Simulation summary

With r2SCAN meta-GGA, we obtain for Na4HClBr2 in P2/m a mean atomic volume of 23 A^3/atom.
With r2SCAN meta-GGA, we obtain for Ta4CdC3 in P63/mmc a calculated band gap of 0.0 eV.
Calculations on C8H7BrO2 in P-1 with r²SCAN+rVV10 yield a calculated E_g (direct) of 2.602 eV.
With DFT (PBEsol), we obtain for Co3Ru2Si5 in #12 an enthalpy of formation of -0.6 eV atom⁻¹.
Calculations on Sc2NbVO8 in #119 with r2SCAN meta-GGA yield a mean atomic volume of 12 A^3/atom.
With HSE06 hybrid DFT, we obtain for Na4BaAs2 in #166 (+3% isotropic strain within the (10-10) plane) a length of lattice vector c of 26.98 angstrom, a density of 3.186 g/cm3, a mean NN distance of 3.031 angstrom, a shortest center-to-vertex distance in the Ba coordination polyhedron of 3.524 angstrom, a maximum first-shell bond length around barium of 3.738 angstrom and a strain component in the direction normal to (10-10) of -1.497 %.
With MACE-MPA-0 (machine-learned potential), we obtain for ScNiC2 in #38 a B_0 of 164 GPa.
With r2SCAN meta-GGA, we obtain for vanadium dioxide (VO2) in #205 a DOS within ~0.4 eV of E_F of 0.477 states/eV per atom, a DOS spin polarization near E_F of 99.97 % and a highest spin moment of any atom of 1.135 Bohr magnetons.
Calculations on V2MnSn5Si in C2 (+3.6% biaxial strain in the (001) plane) with DFT (PBEsol) (remark: doubtful) yield a DOS within ~0.2 eV of E_F of 0.634 states/eV per atom, a DOS spin polarization near E_F of -24.01 %, a highest spin moment of any atom of 2.680 Bohr magnetons, an elastic strain energy of 16.06 meV/atom and a mean in-plane normal stress in the tension-positive convention of 3.287 GPa.
Calculations on Y2Al3 in #63 (at the lattice parameters of Y2Ga3) with PET-OMat-S (machine-learned potential) yield a G_H of 38.61 GPa, an aggregate Young's modulus Y (VRH) of 98.41 GPa, a Poisson's ratio (Voigt–Reuss–Hill average) of 0.274, a speed of sound (longitudinal, polycrystalline) of 5.697 km s⁻¹, a transverse wave speed c_T in a polycrystalline solid of 3.177 km s⁻¹ and a θ_D from the mean sound velocity of 373.2 K.
Calculations on NbNi3 in #194 with r2SCAN meta-GGA yield an enthalpy of formation of -0.3 eV atom⁻¹. Measurements on NbNi3 (δ) find a formation enthalpy of -130 kJ/mol.
With rVV10, we obtain for C4H9NO2Se in #2 (uniaxially strained by -0.5% along [010]) a mean atomic volume of 9 A^3/atom.
Calculations on Al5As3Se3 in #25 (at 1 GPa) with HSE06 hybrid DFT yield a maximum first-shell bond length around arsenic of 2.453 angstrom and a (V − V_0)/V_0 of -1.865 %.
Calculations on LaNd2SnO in #123 with DFT (PBEsol) yield a density of 7.925 g/cm3, a mean NN distance of 2.644 angstrom, an a of 4.859 angstrom, a length of lattice vector c of 4.989 angstrom and a mean distance between the neodymium site and the 2 closest atoms of 2.429 angstrom.
Calculations on VCd3 in #221 with DFT (PBEsol) yield a B_0 of 63 GPa.
Calculations on C18H8B2N4O4 in #2 with rVV10 yield a lowest zone-centre optic mode frequency (negative when imaginary) of 41.41 cm^-1.
With PET-MAD-S 1.6 (machine-learned potential), we obtain for MoAlO2 in R-3m a G_H of 111.6 GPa, an aggregate Young's modulus Y (VRH) of 289.9 GPa, an elastic tensor component C11 of 329.8 GPa, an elastic tensor component C12 of 161.2 GPa, an elastic tensor component C13 of 150.7 GPa and an elastic tensor component C33 of 667.4 GPa.
With r2SCAN meta-GGA, we obtain for a sheet of ZrSSe a mean NN distance of 2.630 angstrom, a distance between the outermost atomic planes of 3.231 angstrom, an a of 3.643 angstrom and a mean distance between the zirconium site and the 6 closest atoms of 2.654 angstrom.
With DFT (PBEsol), we obtain for MgZnSSe in R3m (remark: without LO-TO splitting) a highest-frequency Γ mode without LO–TO splitting of 346 cm^-1.
Calculations on Ta2TiNb12 in #87 with r2SCAN meta-GGA yield a DOS within ~0.4 eV of E_F of 1.381 states/eV per atom.
With DFT (PBEsol), we obtain for Ag2HfS2Se in #12 (uniaxially strained by +1% along [010]) a CBM effective mass of 0.38 m0.
With r2SCAN meta-GGA, we obtain for RhAgNiAl5 in #156 an enthalpy of formation of -0.4 eV atom⁻¹.
Calculations on Sr3MoO6 in C2/m with HSE06 hybrid DFT yield a mean atomic volume of 15 A^3/atom.
Calculations on bcc Ar in Im-3m with rSCAN (remark: doubtful) yield a harmonic average of the effective mass of holes over crystal directions of 3.711 m0.